Cl as an interstitial at the interface of C54-TiSi2(311) on Si(111), 0.43×10¹⁴ per cm²
functional: r2SCAN meta-GGA
remark: another sort of site lies lower; an idealized interface; this method failed its lab check
n-type SBH modulation by the interfacial dopant, relative to the undoped contact: 0.02 eV

ZrB₂(0001) film on GaN(0001) substrate, Si on the Ga site at the interface, areal density 0.71 × 10¹⁴ cm⁻²
functional: r2SCAN meta-GGA
remark: an idealized interface; this method failed its lab check on Si and Ge
n-type SBH modulation by the interfacial dopant, relative to the undoped contact: -0.31 eV

P in place of Ge or Si at the interface of Ti5Si3(0001) on Si0.5Ge0.5(111), 1.88×10¹⁴ per cm²
functional: HSE06 hybrid DFT
remark: another sort of site lies lower; an idealized interface; the same calculation in r2SCAN failed its lab check
n-type SBH modulation by the interfacial dopant, relative to the undoped contact: -0.04 eV

W dopant on the interfacial Ti site of the Ti₅Si₃(0001)/Si(111) contact, areal density 1.95 × 10¹⁴ cm⁻²
functional: HSE06 hybrid DFT
remark: an idealized interface; the same calculation in r2SCAN failed its lab check
n-type SBH modulation by the interfacial dopant, relative to the undoped contact: -0.06 eV

Sn in place of Si at the interface of C49-TiSi2(021) on Si(110), 1.19×10¹⁴ per cm²
functional: HSE06 hybrid DFT
remark: an idealized interface; the same calculation in r2SCAN failed its lab check
n-type SBH modulation by the interfacial dopant, relative to the undoped contact: -0.04 eV

(0001)-oriented Y₃Ge₅ contact on (111)-oriented germanium, with gallium substituted for germanium at the interface, areal density 1.2 × 10¹⁴ cm⁻²
functional: r2SCAN meta-GGA
remark: the Fermi level reaches a band edge; an idealized interface; this method failed its lab check
n-type SBH modulation by the interfacial dopant, relative to the undoped contact: 0.16 eV

(101̄1)-oriented Ti₅Si₃ contact on (001)-oriented silicon, with bismuth substituted for silicon at the interface, areal density 1.69 × 10¹⁴ cm⁻²
functional: r2SCAN meta-GGA
remark: another sort of site lies lower; a lone dopant may differ; an idealized interface; this method failed its lab check
n-type SBH modulation by the interfacial dopant, relative to the undoped contact: 0.05 eV

Pt in place of Co at the interface of CoSi2(111) on Si(111), type A, 0.65×10¹⁴ per cm²
functional: r2SCAN meta-GGA
remark: another sort of site lies lower; an idealized interface; this method failed its lab check
n-type SBH modulation by the interfacial dopant, relative to the undoped contact: -0.02 eV

type-B CoSi₂(111)/Si(111) contact with Zr dopant on the interfacial Co site, areal density 1.95 × 10¹⁴ cm⁻²
functional: HSE06 hybrid DFT
remark: another sort of site lies lower; a lone dopant may differ; an idealized interface; the same calculation in r2SCAN failed its lab check
n-type SBH modulation by the interfacial dopant, relative to the undoped contact: 0.00 eV

Ti in place of Ni at the interface of NiGe(001) on Ge(001), 1.03×10¹⁴ per cm²
functional: r2SCAN meta-GGA
remark: the Fermi level reaches a band edge; an idealized interface; this method failed its lab check
n-type SBH modulation by the interfacial dopant, relative to the undoped contact: -0.02 eV

P_Si at the C54-TiSi₂(311)/Si(111) interface, areal density 0.43 × 10¹⁴ cm⁻²
functional: r2SCAN meta-GGA
remark: an idealized interface; this method failed its lab check
n-type SBH modulation by the interfacial dopant, relative to the undoped contact: -0.01 eV

La-for-Co substitution at the CoSi₂/Si interface, CoSi₂(110) ∥ Si(110), areal density 0.8 × 10¹⁴ cm⁻²
functional: r2SCAN meta-GGA
remark: another sort of site lies lower; an idealized interface; this method failed its lab check
n-type SBH modulation by the interfacial dopant, relative to the undoped contact: -0.02 eV

Al occupying the Si site at the junction of C49 TiSi₂(021) with Si(110), areal density 1.19 × 10¹⁴ cm⁻²
functional: HSE06 hybrid DFT
remark: an idealized interface; the same calculation in r2SCAN failed its lab check
n-type SBH modulation by the interfacial dopant, relative to the undoped contact: 0.13 eV

(110)-oriented WSi₂ contact on (001)-oriented silicon, with selenium substituted for silicon at the interface, areal density 0.56 × 10¹⁴ cm⁻²
functional: r2SCAN meta-GGA
remark: an idealized interface; this method failed its lab check
n-type SBH modulation by the interfacial dopant, relative to the undoped contact: -0.04 eV

Ru dopant on the interfacial Ni site of the NiSi(100)/Si(111) contact, areal density 0.65 × 10¹⁴ cm⁻²
functional: r2SCAN meta-GGA
remark: an idealized interface; this method failed its lab check
n-type SBH modulation by the interfacial dopant, relative to the undoped contact: 0.05 eV

B substituting for Si at the TiN(111)/Si(111) interface, areal density 1.95 × 10¹⁴ cm⁻²
functional: r2SCAN meta-GGA
remark: a lone dopant may differ; an idealized interface; this method failed its lab check
n-type SBH modulation by the interfacial dopant, relative to the undoped contact: 0.21 eV

P_Si at the TiN(111)/4H-SiC(0001) interface, areal density 0.76 × 10¹⁴ cm⁻²
functional: r2SCAN meta-GGA
remark: carriers limit the shift; an idealized interface; this method failed its lab check on Si and Ge
n-type SBH modulation by the interfacial dopant, relative to the undoped contact: -0.31 eV

interfacial Mg occupying the Ga site at the Pt(110)/β-Ga₂O₃(100) contact, areal density 1.89 × 10¹⁴ cm⁻²
functional: HSE06 hybrid DFT
remark: a lone dopant may differ; an idealized interface; the same calculation in r2SCAN failed its lab check on Si and Ge
n-type SBH modulation by the interfacial dopant, relative to the undoped contact: 0.65 eV

hydrogen interstitial at the interface between CoSi₂(001) and Si(001), sevenfold structure, areal density 0.84 × 10¹⁴ cm⁻²
functional: r2SCAN meta-GGA
remark: an idealized interface; this method failed its lab check
n-type SBH modulation by the interfacial dopant, relative to the undoped contact: 0.01 eV

aluminum replacing germanium or silicon at the interface of PtSi(110) on Si₀.₅Ge₀.₅(111), areal density 1.25 × 10¹⁴ cm⁻²
functional: r2SCAN meta-GGA
remark: the Fermi level reaches a band edge; an idealized interface; this method failed its lab check
n-type SBH modulation by the interfacial dopant, relative to the undoped contact: -0.01 eV

Si→Al substitution at the CoSi₂/Si(111) interface (type A), areal density 1.95 × 10¹⁴ cm⁻²
functional: HSE06 hybrid DFT
remark: an idealized interface; the same calculation in r2SCAN failed its lab check
n-type SBH modulation by the interfacial dopant, relative to the undoped contact: 0.02 eV

F in an interstitial site at the interface of a CoSi₂(001) film with a Si₀.₅Ge₀.₅(001) substrate, areal density 1.62 × 10¹⁴ cm⁻²
functional: r2SCAN meta-GGA
remark: another sort of site lies lower; a lone dopant may differ; an idealized interface; this method failed its lab check
n-type SBH modulation by the interfacial dopant, relative to the undoped contact: -0.06 eV

Zn-for-Ga/In substitution at the TiN(001)/In₀.₅Ga₀.₅As(001) heterointerface, areal density 1.44 × 10¹⁴ cm⁻²
functional: HSE06 hybrid DFT
remark: the Fermi level reaches a band edge; includes band bending; a coarse k-mesh; an idealized interface; the same calculation in r2SCAN failed its lab check on Si and Ge
n-type SBH modulation by the interfacial dopant, relative to the undoped contact: 0.97 eV

Pt dopant on the interfacial Ni site of the NiGe(010)/Ge(001) contact, areal density 1.55 × 10¹⁴ cm⁻²
functional: r2SCAN meta-GGA
remark: the Fermi level reaches a band edge; an idealized interface; this method failed its lab check
n-type SBH modulation by the interfacial dopant, relative to the undoped contact: -0.03 eV